Simulation summary

* Ag₄P₂S₇ [#15]: a calculation of effective masses (r2SCAN on HSE06's structure, without spin-orbit coupling) ⟨m_h*⟩ (r²SCAN) 1.44 mₑ, m*_DOS,e 0.39 mₑ, effective electron mass m_n* in the direction of lowest mass 0.31 mₑ, maximum directional electron effective mass 0.46 mₑ, energy separation to the next conduction band at the CBM 0.53 eV, density of states effective mass of holes m_dh 2.39 mₑ
* InCd₂Li₃S₄ [#164]: a calculation of effective masses (r2SCAN on HSE06's structure, without spin-orbit coupling) ⟨m_h*⟩ (r²SCAN) 0.71 mₑ, m*_DOS,e 1.58 mₑ, effective electron mass m_n* in the direction of lowest mass 0.61 mₑ, maximum directional electron effective mass 1.21 mₑ, energy separation to the next conduction band at the CBM 1.62 eV, density of states effective mass of holes m_dh 1.84 mₑ
* Be₄P₂Te [#119]: a calculation of effective masses (r2SCAN on HSE06's structure, without spin-orbit coupling) ⟨m_h*⟩ (r²SCAN) 0.28 mₑ, m*_DOS,e 0.39 mₑ, effective electron mass m_n* in the direction of lowest mass 0.23 mₑ, maximum directional electron effective mass 1.28 mₑ, energy separation to the next conduction band at the CBM 0.40 eV, density of states effective mass of holes m_dh 0.80 mₑ
* PbSb₂O₆ [#162]: a calculation of effective masses (r2SCAN on HSE06's structure, without spin-orbit coupling) ⟨m_h*⟩ (r²SCAN) 0.73 mₑ, m*_DOS,e 0.42 mₑ, effective electron mass m_n* in the direction of lowest mass 0.38 mₑ, maximum directional electron effective mass 0.58 mₑ, energy separation to the next conduction band at the CBM 2.88 eV, density of states effective mass of holes m_dh 1.16 mₑ
* BiRbO₂ [#15]: a calculation of effective masses (r2SCAN on HSE06's structure, without spin-orbit coupling) ⟨m_h*⟩ (r²SCAN) 2.09 mₑ, m*_DOS,e 1.30 mₑ, effective electron mass m_n* in the direction of lowest mass 0.63 mₑ, maximum directional electron effective mass 2.38 mₑ, energy separation to the next conduction band at the CBM 1.34 eV, density of states effective mass of holes m_dh 2.84 mₑ
* HgAs₂O₆ [#162]: a calculation of effective masses (r2SCAN on HSE06's structure, without spin-orbit coupling) ⟨m_h*⟩ (r²SCAN) 1.05 mₑ, m*_DOS,e 0.23 mₑ, effective electron mass m_n* in the direction of lowest mass 0.24 mₑ, maximum directional electron effective mass 0.24 mₑ, energy separation to the next conduction band at the CBM 4.21 eV, density of states effective mass of holes m_dh 6.96 mₑ
* SrZnO2 [I-42d]: a calculation of effective masses (r2SCAN on HSE06's structure, without spin-orbit coupling) ⟨m_h*⟩ (r²SCAN) 1.99 mₑ, m*_DOS,e 0.36 mₑ, effective electron mass m_n* in the direction of lowest mass 0.34 mₑ, maximum directional electron effective mass 0.39 mₑ, energy separation to the next conduction band at the CBM 2.69 eV, density of states effective mass of holes m_dh 2.26 mₑ
* Ga₂ZnSiN₄ [#121]: a calculation of effective masses (r2SCAN on HSE06's structure, without spin-orbit coupling) ⟨m_h*⟩ (r²SCAN) 1.58 mₑ, m*_DOS,e 0.26 mₑ, effective electron mass m_n* in the direction of lowest mass 0.26 mₑ, maximum directional electron effective mass 0.26 mₑ, energy separation to the next conduction band at the CBM 0.90 eV, density of states effective mass of holes m_dh 4.92 mₑ
* PbGeO₃ [#221]: a calculation of effective masses (r2SCAN on HSE06's structure, without spin-orbit coupling) ⟨m_h*⟩ (r²SCAN) 0.61 mₑ, m*_DOS,e 0.18 mₑ, effective electron mass m_n* in the direction of lowest mass 0.18 mₑ, maximum directional electron effective mass 0.18 mₑ, energy separation to the next conduction band at the CBM 5.00 eV, density of states effective mass of holes m_dh 2.23 mₑ
* GaLiN [#164]: a calculation of effective masses (r2SCAN on HSE06's structure, without spin-orbit coupling) ⟨m_h*⟩ (r²SCAN) 0.59 mₑ, m*_DOS,e 0.93 mₑ, effective electron mass m_n* in the direction of lowest mass 0.37 mₑ, maximum directional electron effective mass 0.45 mₑ, energy separation to the next conduction band at the CBM 3.44 eV, density of states effective mass of holes m_dh 2.47 mₑ
* AgLi₃Se₂ [#72]: a calculation of effective masses (r2SCAN on HSE06's structure, without spin-orbit coupling) ⟨m_h*⟩ (r²SCAN) 0.74 mₑ, m*_DOS,e 0.78 mₑ, effective electron mass m_n* in the direction of lowest mass 0.38 mₑ, maximum directional electron effective mass 0.50 mₑ, energy separation to the next conduction band at the CBM 0.16 eV, density of states effective mass of holes m_dh 0.93 mₑ
* TiZrPb₂O₆ [#160]: a calculation of effective masses (r2SCAN on HSE06's structure, without spin-orbit coupling) ⟨m_h*⟩ (r²SCAN) 0.70 mₑ, m*_DOS,e 3.82 mₑ, effective electron mass m_n* in the direction of lowest mass 1.57 mₑ, maximum directional electron effective mass 1.74 mₑ, energy separation to the next conduction band at the CBM 0.00 eV, density of states effective mass of holes m_dh 1.84 mₑ
* Ga₂MgSiN₄ [#121]: a calculation of effective masses (r2SCAN on HSE06's structure, without spin-orbit coupling) ⟨m_h*⟩ (r²SCAN) 1.24 mₑ, m*_DOS,e 0.28 mₑ, effective electron mass m_n* in the direction of lowest mass 0.27 mₑ, maximum directional electron effective mass 0.32 mₑ, energy separation to the next conduction band at the CBM 0.58 eV, density of states effective mass of holes m_dh 1.90 mₑ
* monoclinic TaBiBa₂O₆: a calculation of effective masses (r2SCAN on HSE06's structure, without spin-orbit coupling) ⟨m_h*⟩ (r²SCAN) 0.45 mₑ, m*_DOS,e 0.59 mₑ, effective electron mass m_n* in the direction of lowest mass 0.42 mₑ, maximum directional electron effective mass 1.06 mₑ, energy separation to the next conduction band at the CBM 0.35 eV, density of states effective mass of holes m_dh 0.83 mₑ
* Mg₂CaP₂ [#164]: a calculation of effective masses (r2SCAN on HSE06's structure, without spin-orbit coupling) ⟨m_h*⟩ (r²SCAN) 0.52 mₑ, m*_DOS,e 1.61 mₑ, effective electron mass m_n* in the direction of lowest mass 0.31 mₑ, maximum directional electron effective mass 2.22 mₑ, energy separation to the next conduction band at the CBM 2.21 eV, density of states effective mass of holes m_dh 0.65 mₑ
* TiHfBa₂N₄ [#99]: a calculation of effective masses (r2SCAN on HSE06's structure, without spin-orbit coupling) ⟨m_h*⟩ (r²SCAN) 0.77 mₑ, m*_DOS,e 1.10 mₑ, effective electron mass m_n* in the direction of lowest mass 0.24 mₑ, energy separation to the next conduction band at the CBM 0.52 eV, density of states effective mass of holes m_dh 3.76 mₑ, effective hole mass m_h* along the direction of smallest mass 0.52 mₑ
* TaHgO₃ [#12]: a calculation of effective masses (r2SCAN on HSE06's structure, without spin-orbit coupling) ⟨m_h*⟩ (r²SCAN) 1.89 mₑ, m*_DOS,e 1.85 mₑ, effective electron mass m_n* in the direction of lowest mass 0.69 mₑ, maximum directional electron effective mass 3.60 mₑ, energy separation to the next conduction band at the CBM 1.08 eV, density of states effective mass of holes m_dh 4.95 mₑ
* CdGeN₂ [#122]: a calculation of effective masses (r2SCAN on HSE06's structure, without spin-orbit coupling) ⟨m_h*⟩ (r²SCAN) 1.27 mₑ, m*_DOS,e 0.15 mₑ, effective electron mass m_n* in the direction of lowest mass 0.14 mₑ, maximum directional electron effective mass 0.16 mₑ, energy separation to the next conduction band at the CBM 2.46 eV, density of states effective mass of holes m_dh 2.59 mₑ
* ordered Ba₀.₅Sr₀.₅O [#227]: a calculation of effective masses (r2SCAN on HSE06's structure, without spin-orbit coupling) ⟨m_h*⟩ (r²SCAN) 2.02 mₑ, m*_DOS,e 0.55 mₑ, effective electron mass m_n* in the direction of lowest mass 0.56 mₑ, maximum directional electron effective mass 0.56 mₑ, energy separation to the next conduction band at the CBM 0.22 eV, density of states effective mass of holes m_dh 9.18 mₑ
* double perovskite AgCs₂AsCl₆: a calculation of effective masses (r2SCAN on HSE06+D3's structure, without spin-orbit coupling) ⟨m_h*⟩ (r²SCAN) 0.43 mₑ, m*_DOS,e 0.87 mₑ, effective electron mass m_n* in the direction of lowest mass 0.35 mₑ, maximum directional electron effective mass 0.35 mₑ, energy separation to the next conduction band at the CBM 2.35 eV, density of states effective mass of holes m_dh 1.17 mₑ
* IrPS [#29]: a calculation of effective masses (r2SCAN on HSE06's structure, without spin-orbit coupling) ⟨m_h*⟩ (r²SCAN) 0.76 mₑ, m*_DOS,e 0.58 mₑ, effective electron mass m_n* in the direction of lowest mass 0.55 mₑ, maximum directional electron effective mass 0.64 mₑ, energy separation to the next conduction band at the CBM 1.14 eV, density of states effective mass of holes m_dh 2.01 mₑ
* Mg₄P₂Te [#119]: a calculation of effective masses (r2SCAN on HSE06's structure, without spin-orbit coupling) ⟨m_h*⟩ (r²SCAN) 0.86 mₑ, m*_DOS,e 0.56 mₑ, effective electron mass m_n* in the direction of lowest mass 0.32 mₑ, maximum directional electron effective mass 0.56 mₑ, energy separation to the next conduction band at the CBM 0.26 eV, density of states effective mass of holes m_dh 3.11 mₑ
* ZrIn₂Si₃O₉ [#176]: a calculation of effective masses (r2SCAN on HSE06's structure, without spin-orbit coupling) ⟨m_h*⟩ (r²SCAN) 1.24 mₑ, m*_DOS,e 3.45 mₑ, effective electron mass m_n* in the direction of lowest mass 0.41 mₑ, maximum directional electron effective mass 5.88 mₑ, energy separation to the next conduction band at the CBM 0.47 eV, density of states effective mass of holes m_dh 1.62 mₑ
* rhombohedral GaLaO₃ [#167]: a calculation of effective masses (r2SCAN on HSE06's structure, without spin-orbit coupling) ⟨m_h*⟩ (r²SCAN) 1.51 mₑ, m*_DOS,e 0.52 mₑ, effective electron mass m_n* in the direction of lowest mass 0.39 mₑ, maximum directional electron effective mass 0.60 mₑ, energy separation to the next conduction band at the CBM 0.56 eV, density of states effective mass of holes m_dh 7.41 mₑ
* SrCaO2 [I41/amd]: a calculation of effective masses (r2SCAN on HSE06's structure, without spin-orbit coupling) ⟨m_h*⟩ (r²SCAN) 1.46 mₑ, m*_DOS,e 0.66 mₑ, effective electron mass m_n* in the direction of lowest mass 0.45 mₑ, maximum directional electron effective mass 1.08 mₑ, energy separation to the next conduction band at the CBM 0.97 eV, density of states effective mass of holes m_dh 6.21 mₑ
* KSi₂N₃ [#36]: a calculation of effective masses (r2SCAN on HSE06's structure, without spin-orbit coupling) ⟨m_h*⟩ (r²SCAN) 1.04 mₑ, m*_DOS,e 1.22 mₑ, effective electron mass m_n* in the direction of lowest mass 0.45 mₑ, maximum directional electron effective mass 0.98 mₑ, energy separation to the next conduction band at the CBM 1.66 eV, density of states effective mass of holes m_dh 1.24 mₑ